Simulation summary

| compound | space group | method | result | experiment |
|---|---|---|---|---|
| triclinic C$_{14}$H$_{14}$CuN$_{4}$O$_{8}$ | P$\bar{1}$ | r2SCAN+rVV10 | elastic tensor component C$_{11}$ 54.1 GPa; elastic tensor component C$_{12}$ 9.8 GPa; elastic tensor component C$_{13}$ 26.3 GPa; elastic tensor component C$_{22}$ 40.7 GPa; elastic tensor component C$_{23}$ 14.0 GPa; elastic tensor component C$_{33}$ 43.0 GPa | - |
| rhombohedral Ag$_{3}$AsO$_{4}$ | R3c | DFT (r2SCAN) | elastic tensor component C$_{11}$ 89.8 GPa; elastic tensor component C$_{12}$ 66.1 GPa; elastic tensor component C$_{13}$ 74.7 GPa; elastic tensor component C$_{33}$ 93.5 GPa; elastic tensor component C$_{44}$ 16.9 GPa; elastic tensor component C$_{14}$ 3.2 GPa | - |
| rhombohedral ZrCo$_{4}$Ga$_{3}$ | R$\bar{3}$m | DFT (r2SCAN) | elastic tensor component C$_{11}$ 278 GPa; elastic tensor component C$_{12}$ 99.4 GPa; elastic tensor component C$_{13}$ 110 GPa; elastic tensor component C$_{33}$ 254 GPa; elastic tensor component C$_{44}$ 72.0 GPa; elastic tensor component C$_{14}$ -11.8 GPa | - |
| tetragonal NbAs | I4$_{1}$md | DFT (r2SCAN) | elastic tensor component C$_{11}$ 293 GPa; elastic tensor component C$_{12}$ 139 GPa; elastic tensor component C$_{13}$ 114 GPa; elastic tensor component C$_{33}$ 239 GPa; elastic tensor component C$_{44}$ 92.4 GPa; elastic tensor component C$_{66}$ 171 GPa | - |
| orthorhombic Hf$_{3}$CuO | Cmcm | DFT (r2SCAN) | elastic tensor component C$_{11}$ 285 GPa; elastic tensor component C$_{12}$ 127 GPa; elastic tensor component C$_{13}$ 103 GPa; elastic tensor component C$_{22}$ 254 GPa; elastic tensor component C$_{23}$ 115 GPa; elastic tensor component C$_{33}$ 298 GPa | - |
| monoclinic Zr$_{2}$W$_{4}$Al$_{3}$C$_{3}$ | C2/c | DFT (r2SCAN) | elastic tensor component C$_{44}$ 114 GPa; elastic tensor component C$_{55}$ 114 GPa; elastic tensor component C$_{66}$ 137 GPa; elastic tensor component C$_{15}$ 4.2 GPa; elastic tensor component C$_{25}$ 0.3 GPa; elastic tensor component C$_{35}$ -2.6 GPa | - |
| triclinic C$_{4}$H$_{9}$NOS$_{2}$ | P$\bar{1}$ | r2SCAN+rVV10 | elastic tensor component C$_{44}$ 9.0 GPa; elastic tensor component C$_{55}$ 2.5 GPa; elastic tensor component C$_{66}$ 9.2 GPa; elastic tensor component C$_{14}$ 0.9 GPa; elastic tensor component C$_{15}$ -2.3 GPa; elastic tensor component C$_{16}$ -2.5 GPa | - |
| Ba7Ta3O15 | P1 | DFT (r2SCAN) | elastic tensor component C$_{24}$ -1.2 GPa; elastic tensor component C$_{25}$ 1.4 GPa; elastic tensor component C$_{26}$ 1.5 GPa; elastic tensor component C$_{34}$ 3.7 GPa; elastic tensor component C$_{35}$ 1.0 GPa; elastic tensor component C$_{36}$ 2.9 GPa | - |
| monoclinic Y$_{6}$Sn$_{2}$SbTe$_{3}$ | C2/m | r2SCAN+rVV10 | elastic tensor component C$_{46}$ -8.8 GPa | - |
| auricupride (Cu$_{3}$Au) | - | DFT (r2SCAN) | elastic tensor component C$_{11}$ 201 GPa; elastic tensor component C$_{12}$ 141 GPa; elastic tensor component C$_{44}$ 74.0 GPa | C11 = 187 GPa (L1_2, single crystal, 298 K), C12 = 138.3 GPa (single crystal), C44 = 66.3 GPa (single crystal) |
| trigonal BaScPd$_{2}$Ga$_{2}$ | P$\bar{3}$m1 | DFT (r2SCAN) | elastic tensor component C$_{11}$ 121 GPa; elastic tensor component C$_{12}$ 71.0 GPa; elastic tensor component C$_{13}$ 41.2 GPa; elastic tensor component C$_{33}$ 87.0 GPa; elastic tensor component C$_{44}$ 5.5 GPa; elastic tensor component C$_{14}$ -1.3 GPa | - |
| orthorhombic La$_{4}$In$_{3}$Si | Pmm2 | DFT (r2SCAN) | elastic tensor component C$_{44}$ 23.6 GPa; elastic tensor component C$_{55}$ 20.2 GPa; elastic tensor component C$_{66}$ 53.0 GPa | - |